DFT results

Crystal & Space group & experimental value & Functional & Result \\
\hline
Li1 Mn2 Te3 & R3m & - & r²SCAN & shear modulus G 13 GPa; E 36 GPa \\
ZnPtTeO6 & P42nm & - & HSE & mean atomic volume 10.9 Å^3/atom \\
BaAl2Si2O8 & P21/c & BaAl2Si2O8 (phase not stated): formation enthalpy -4222.1 kJ/mol (298 K) & r²SCAN & E_form -3.28 eV per atom \\
Hf1 Mo2 O8 & P-3m1 & - & optB86b-vdW & E_form -2.49 eV per atom \\
Y4Te3I & Cmmm & - & r2SCAN+rVV10, from the Fermi surface & mean intraband plasma frequency 3.40 eV \\
C1 Se2(100) & Cmce & - & r2SCAN+rVV10 & E_surf 0.11 J/m² \\
Mo2 Na1 Se6 V1 & P63/mcm & - & r²SCAN & E_form -0.87 eV per atom \\
Al4 Cu9 Sr1 & I4/mcm & - & r²SCAN & density 6.32 g/cm^3; signed distance to the hull of all other phases (positive above) -9 meV/atom; E_coh 3.91 eV per atom; N(E_F) 0.41 per eV per atom \\
Ag5Pb2O6 & P-31m & - & r²SCAN & density 8.80 g/cm^3; signed distance to the hull of all other phases (positive above) -9 meV/atom; E_coh 3.42 eV per atom; N(E_F) 0.10 per eV per atom \\
Ba1 Br3 Na1 & Cmcm & - & r²SCAN & phononic thermal conductivity κ_ph parallel to the crystallographic a axis at 300 K from the BTE at the r2SCAN level 0.77 W/mK; phonon thermal conductivity along b at 300 K from r²SCAN Boltzmann transport calculations 0.45 W/mK; c-axis κ_lat at 300 K from first-principles Boltzmann transport (r²SCAN) 0.77 W/mK; Λ_50 at 300 K (phonon BTE, r2SCAN) 5.3 nm; isotopically pure average lattice thermal conductivity at 300 K (r2SCAN, BTE) 0.66 W/mK; proportion of heat-carrying phonon scattering due to four-phonon interactions in an r2SCAN BTE calculation at 300 K 15.0 % \\
Pd1 Sb1 Zr1 & Pnma & - & r2SCAN, from the Fermi surface & mean intraband plasma frequency 2.49 eV \\
Ir1 Mg2 O6 Tc1 & R3 & - & r²SCAN & E_form -1.90 eV per atom \\